First-principles data

Q: What does r2SCAN with semicore states give for a Zn atom (bonded to 4 O at 1.92 to 2.02 Å) in amorphous InGaZnO4 (cooled at 270 K/ps) (defect-free, quenched sample 8) (remark: such values missed their lab check; a learned potential made the glass)?
A: The C_Q(⁶⁷Zn) is 17.0 MHz.